Simulation summary

Q: What does DFT (r2SCAN) give for InGa2Al3P6 (space group No. 156)?
A: The lowest zone-center optical phonon frequency (negative if imaginary) is 46.78 cm⁻¹, the lattice thermal conductivity (κxx + κyy + κzz)/3 at 300 K is 37.13 W/m-K, the κL (⊥ c, 300 K) is 45.35 W/m-K and the average κL at 300 K (isotopically pure) is 37.66 W/m-K.

Q: What does DFT (r2SCAN) give for Ba2AlNbO6 (space group Fm-3m) (at 1.5 GPa)?
A: The lowest zone-center optical phonon frequency (negative if imaginary) is 141.5 cm⁻¹, the relative permittivity εr (electronic contribution, averaged over directions) is 4.534, the static refractive index n(0) averaged over directions is 2.129 and the birefringence (ne − no) is 0.000.

Task: estimate the EAM (force field) result for Ag5Cu (space group No. 47).
Answer: lowest zone-center optical phonon frequency (negative if imaginary) 47.59 cm⁻¹

Task: estimate the hybrid DFT (HSE06) result for Nb2PtCu (space group No. 139).
Answer: lowest zone-center optical phonon frequency (negative if imaginary) 116.3 cm⁻¹